DFT-r2SCAN gives the (10-17) surface of LiYTe2 (R-3m) a surface formation energy of 0.3 J/m2.
DFT-r2SCAN gives monoclinic PtIn(101) (C2/m, #12) a surface formation energy of 1.2 J/m2.
DFT-r2SCAN gives tetragonal Ba3GeO5(111) (P4/ncc, #130) a surface formation energy of 0.8 J/m2.
DFT-r2SCAN gives rhombohedral ZrFe3(11-20) (R-3m, #166) a surface formation energy of 2.4 J/m2.
DFT-r2SCAN predicts that cubic Mo6ZnP(100) (Pm-3, #200) has a surface formation energy of 2.7 J/m2.
r²SCAN+rVV10 predicts that the (10-17) surface of Ca5TeSe3S (R3m) has a surface formation energy of 0.7 J/m2.
r²SCAN+rVV10 gives the (211) surface of Na2MgCl4 (Imma) a surface formation energy of 0.3 J/m2.
DFT-r2SCAN gives orthorhombic Hg2CdZnS4(101) (P2221, #17) a surface formation energy of 0.4 J/m2.
r²SCAN+rVV10 predicts that monoclinic Bi2AsS2(20-1) (C2/m, #12) has a surface formation energy of 0.3 J/m2.
DFT-r2SCAN predicts that the (11-20) surface of Bi2O3 (R3) (remark: perhaps lowered by a distortion) has a surface formation energy of 0.5 J/m2.
r²SCAN+D4 gives monoclinic GaTeI(111) (P21/c, #14) a surface formation energy of 0.2 J/m2.
DFT-r2SCAN gives rhombohedral Al3RuO6(0001) (R3, #146) (remark: may be polar) a surface formation energy of 1.7 J/m2.